Calculated properties

- Al substituting for Si in a stack of a-HfO₂ and a-SiO₂ between TiN(001) electrodes, with 1.7 extra O per nm², 9.9 Å from the electrode's outer plane at interface 2 (with the amorphous SiO2) and 0.9 Å from the boundary between the oxides, in the amorphous SiO2, at a site bonded to 4 O, 8.6×10¹³ per cm²: HSE06 (remark: one site in one model) defect charge state with E_F aligned to the electrode Fermi level -1 e, number of electrons the electrode gains from the defect, from Bader analysis -0.40, Al–O bond length, the shortest bond of the Al atom 1.710 angstrom, Bader charge of the Al atom 2.58 e
- Al on Ta's site in a stack of amorphous Ta₂O₅ between TiN(001) electrodes with 5.2 more O per nm², in the a-Ta₂O₅ dielectric, 10.0 Å from the terminating plane of the electrode at interface 1, first shell of 7 O, density per area 8.6×10¹³ cm⁻²: r2SCAN (remark: one site in one model) defect charge state with E_F aligned to the electrode Fermi level -2 e, number of electrons the electrode gains from the defect, from Bader analysis -0.57, Bader charge of the Al atom 2.60 e, Al–O bond length, the shortest bond of the Al atom 1.810 angstrom